DFT results

Q: What does PBEsol give for GaAl2B2N5 in Imm2 (at 8 GPa)?
A: The lowest optical phonon at the zone centre (negative if imaginary) is 180.4 cm⁻¹, the mean lattice thermal conductivity at 300 K is 74.03 W/(m K) and the mean lattice thermal conductivity at 300 K with a single isotope of each element is 77.75 W/(m K).

Task: estimate the SCAN+rVV10 result for Be2PbS3 in P-3m1.
Answer: density of states within about 0.2 eV of the Fermi level 0.085 states/eV per atom

Task: estimate the PBEsol result for ordered Mg0.5Zn0.5Se0.75Te0.25 in Cm (remark: without LO-TO splitting).
Answer: top optical phonon 301 cm-1

Task: estimate the PBEsol result for RbKS in P4/nmm.
Answer: bulk modulus 18 GPa

Task: estimate the LDA result for ordered ZrS0.5Se0.5Te in P3m1 (at 1 GPa).
Answer: calculated band gap 0.00 eV

Q: What does LDA give for GaBNAs in P-6m2 (-1% biaxial strain in the (0001) plane) (remark: doubtful: the gap is so narrow that the bands may be crossed or inverted)?
A: The calculated smallest direct gap is 0.279 eV.

Task: estimate the r2SCAN result for Cs2AgTaSe4 in Fddd (+1% uniaxial strain along [010]) (remark: without LO-TO splitting).
Answer: top optical phonon 282 cm-1

Q: What does PET-OMAD-S (machine-learned potential) give for Ba3Al2MoO9 in P-3m1 (at 6 GPa)?
A: The volume is 11.8 Å³/atom.

Task: estimate the rev-vdW-DF2 result for Sc3Zr in Pm-3m.
Answer: volume 23.3 Å³/atom

Q: What does HSE06 give for Ta5V in P4/mmm (+3% uniaxial strain along [110])?
A: The volume is 17.5 Å³/atom.

Q: What does LDA give for CsLiGeF6 in P312 (remark: doubtful: it includes the strain energy of another functional's geometry)?
A: The energy of formation is -2.94 eV/atom.

Task: estimate the SOGGA result for Hf2Al in P-62m.
Answer: density of states within about 0.2 eV of the Fermi level 0.648 states/eV per atom, shear modulus (Hill average) 72.13 GPa, Young's modulus (Hill average) 179.1 GPa, elastic constant C11 191.5 GPa, elastic constant C12 59.31 GPa and elastic constant C13 83.02 GPa

Task: estimate the LDA+U result for SrZnAsH in P3m1.
Answer: volume 17.0 Å³/atom

Q: What does PBEsol give for Sc3Cu3SiGe2 in P-62m?
A: The volume is 15.5 Å³/atom.

Task: estimate the r2SCAN result for FeIr4Ge3 in P4/mmm.
Answer: density of states within about 0.2 eV of the Fermi level 0.754 states/eV per atom, spin polarisation near the Fermi level -24.49 % and largest spin moment on one atom 3.313 μB

Task: estimate the r²SCAN+SOC result for TaPdZn2 in P4/mmm.
Answer: volume 14.8 Å³/atom

Q: What does LDA give for Ti7TaC4 in R3m?
A: The volume is 12.8 Å³/atom.

Q: What does r2SCAN give for Al2BP3 in Imm2 (+2.25% biaxial strain in the (001) plane)?
A: The energy relative to the unstrained cell is 9.730 meV/atom and the mean in-plane stress, positive in tension is 3.932 GPa.

Task: estimate the DD-RSH-CAM result for scheelite-type YVO4 (-2% biaxial strain in the (100) plane).
Answer: calculated band gap 5.69 eV
In the lab, unstrained YVO4 (I41/amd) shows a band gap of 3.8 eV.

Task: estimate the rev-vdW-DF2 result for ordered Ga0.75Al0.25As0.5Sb0.5 in Pmm2 (+0.8% biaxial strain in the (100) plane) (remark: doubtful: the cell isn't fully relaxed).
Answer: volume 27.2 Å³/atom

Task: estimate the PET-OMat-S (machine-learned potential) result for HfZrCuZn in P4mm.
Answer: shear modulus (Hill average) 30.38 GPa, Young's modulus (Hill average) 83.55 GPa, elastic constant C11 125.5 GPa, elastic constant C12 103.5 GPa, elastic constant C13 103.6 GPa and elastic constant C33 131.7 GPa

Task: estimate the optB88-vdW result for ZnGa2SiAs4 in I-42m.
Answer: calculated smallest direct gap 0.624 eV

Q: What does HSE06 give for InRhTe2 in R-3m (on the lattice of AuRhTe2)?
A: The calculated band gap is 0.00 eV.

Task: estimate the HSE06 result for YMgB4 in P6/mmm (1 + 1 superlattice).
Answer: elastic constant C33 313.2 GPa, elastic constant C44 72.20 GPa, Poisson's ratio (Hill average) 0.206, longitudinal speed of sound in a polycrystal 8.732 km/s, transverse speed of sound in a polycrystal 5.314 km/s and elastic Debye temperature 790.9 K